Simulation summary

According to r²SCAN+U, under hydrostatic pressure, CaCrO3 in Pnma has a bulk modulus under hydrostatic pressure of 194 GPa.